delta-NaAsSe2 was studied in revTPSS, where its formation energy equals -0.59 eV per atom. Within r²SCAN+rVV10, corrected for spin-orbit coupling, Ni2NbSn [Fm-3m] is found to have a formation energy of -0.22 eV per atom.